DFT results

With r2SCAN+D3(BJ)-ATM, we obtain for Ga substituting for Ge in Ca2Cu3Ge (P63/mmc) (1 in 6) a substitution energy of 0.24 eV.
Calculations on Rb2CuAuCl2Br4 (I4/mmm) with r2SCAN meta-GGA yield an E_f of -1.21 eV per atom.